DFT results

When Cs2InAlBrCl5 (I4mm) is calculated with PBE, the volume is 33 Å³/atom.

We ran PBEsol on AlV3 (Fm-3m) and found that its volume is 13 Å³/atom.